Simulation summary

ZrN (Fm-3m), Zn migration by the vacancy mechanism, on N's site, paired with a vacancy of N
functional: optB86b-vdW on r²SCAN geometries
remark: the same calculation in r2SCAN missed its lab check
activation energy of diffusion at a fixed vacancy concentration: 2.93 eV

WSi₂ (tungsten silicide) (I4/mmm, #139), aluminum diffusing by the vacancy mechanism, occupying the Si lattice site, associated with a missing Si atom
functional: RPBE on r²SCAN geometries
remark: the same calculation in r2SCAN missed its lab check; may not be converged with the cell's size
activation energy of diffusion at a fixed vacancy concentration: 0.75 eV